First-principles data

We ran PBE on TiSiC2 (space group P-4m2) and found that its hole effective mass (harmonic mean over directions) is 1.214 m₀.
When AlBPSb (space group #156) (at a pressure of 3 GPa) is calculated with PBEsol, the hole effective mass (harmonic mean over directions) is 0.287 m₀.
We ran LDA on 3R-GaCuO₂ (uniaxial strain ∥ [0001]: +3.6%) (remark: doubtful) and found that its hole effective mass (harmonic mean over directions) is 0.968 m₀.
We ran PBEsol on wurtzite AlAs (space group #186) and found that its hole effective mass (harmonic mean over directions) is 0.283 m₀, its shear modulus (VRH average) is 37.99 GPa, its modulus of elasticity (Hill average) is 96.97 GPa, its elastic modulus C11 is 128.2 GPa and its elastic modulus C12 is 50.65 GPa. As measured, AlAs (F-43m) has a shear modulus of 44 GPa and a Young's modulus of 116 GPa.
We ran PBEsol on AlBAs2 (space group P-4m2) and found that its hole effective mass (harmonic mean over directions) is 0.218 m₀, its shear modulus (VRH average) is 62.07 GPa, its modulus of elasticity (Hill average) is 153.1 GPa, its elastic modulus C11 is 186.9 GPa and its elastic modulus C12 is 26.64 GPa.
We ran PBEsol+D3(BJ) on Al₃P₂N (space group #36) and found that its hole effective mass (harmonic mean over directions) is 0.599 m₀.
When nitratine (NaNO3) (space group R-3c) is calculated with SCAN (remark: doubtful), the hole effective mass (harmonic mean over directions) is 6.748 m₀.
We ran PBEsol on PbMg₃Se₄ (space group #215) (fixed Mg₃HgSe₄ cell) and found that its hole effective mass (harmonic mean over directions) is 0.649 m₀.
When MgSiO3 (space group R-3c) is calculated with r2SCAN (remark: doubtful), the hole effective mass (harmonic mean over directions) is 2.937 m₀.
When rock-salt SrS (space group Fm-3m) (+1.5% shear strain between [001] and [110]) is calculated with PBEsol, the hole effective mass (harmonic mean over directions) is 0.502 m₀, the shear modulus (VRH average) is 34.61 GPa, the modulus of elasticity (Hill average) is 85.36 GPa, the E_strain is 0.489 meV/atom and the shear component of the stress tensor is 0.393 GPa.
We ran PBEsol+D3 on Ga₃InP₄ (space group #115) and found that its hole effective mass (harmonic mean over directions) is 0.194 m₀.
When Al₂AsSb (space group #115) (at a pressure of 4 GPa) is calculated with WC, the hole effective mass (harmonic mean over directions) is 0.206 m₀.
We ran PBE+D3(BJ) on wurtzite BP (at a pressure of 8 GPa) and found that its hole effective mass (harmonic mean over directions) is 0.371 m₀.
We ran PBEsol+D3(BJ) on cubic BaF₂ (at a pressure of 2.5 GPa) (remark: doubtful) and found that its hole effective mass (harmonic mean over directions) is 3.132 m₀.
When AlBNP (space group #156) (uniaxial strain ∥ [112̄0]: -1%) is calculated with LDA, the hole effective mass (harmonic mean over directions) is 0.402 m₀, the E_strain is 1.262 meV/atom and the axial stress under uniaxial loading (tensile positive) is -3.629 GPa.
We ran PBEsol+D3 on LaOCl (space group #129) (at a pressure of 3 GPa) (remark: doubtful) and found that its hole effective mass (harmonic mean over directions) is 1.411 m₀.